First-principles data

Formula, Symmetry, Theory, Result
ZnVSi2O6, "C2/c, No. 15", HSE, maximum absolute site-projected moment within V spheres 2.27 Bohr magnetons
RbNiInCl6, "P312, No. 149", HSE, maximum absolute site-projected moment within Ni spheres 1.70 Bohr magnetons
AgHfF6, "Fm-3m, No. 225", HSE, maximum absolute site-projected moment within Ag spheres 0.69 Bohr magnetons
C26H24Br2CuN4O8, "P-1, No. 2", HSE, maximum absolute site-projected moment within Cu spheres 0.74 Bohr magnetons
KSrCu2Cl6, "P-1, No. 2", HSE, maximum absolute site-projected moment within Cu spheres 0.37 Bohr magnetons
AgPbCdO4, Imma, HSE, maximum absolute site-projected moment within Ag spheres 0.50 Bohr magnetons; maximum absolute site-projected moment within O spheres 0.24 Bohr magnetons
BaTcO4, I41/a, HSE, maximum absolute site-projected moment within Tc spheres 0.43 Bohr magnetons
Cs2InTiCl6, "Immm, No. 71", HSE, maximum absolute site-projected moment within Ti spheres 0.83 Bohr magnetons
Tutton salt Tl2Cu(SO4)2·6H2O, -, HSE, maximum absolute site-projected moment within Cu spheres 0.80 Bohr magnetons
VO(SeO4), "C2/c, No. 15", HSE, maximum absolute site-projected moment within V spheres 0.80 Bohr magnetons
BaCu2(PO4)2, P-1, HSE, maximum absolute site-projected moment within Cu spheres 0.78 Bohr magnetons
CsFeOsO6, "P312, No. 149", HSE, maximum absolute site-projected moment within Fe spheres 3.98 Bohr magnetons
CsCdFe2Cl8, "P-1, No. 2", HSE, maximum absolute site-projected moment within Fe spheres 3.92 Bohr magnetons; maximum absolute site-projected moment within Cl spheres 0.17 Bohr magnetons
Na4OsN3, "Cc, No. 9", HSE, maximum absolute site-projected moment within N spheres 0.27 Bohr magnetons; maximum absolute site-projected moment within Os spheres 0.26 Bohr magnetons
NaMo3O8, C2/m, HSE, maximum absolute site-projected moment within Mo spheres 1.63 Bohr magnetons
Li2W(PO4)2, "P21/c, No. 14", HSE, maximum absolute site-projected moment within W spheres 0.98 Bohr magnetons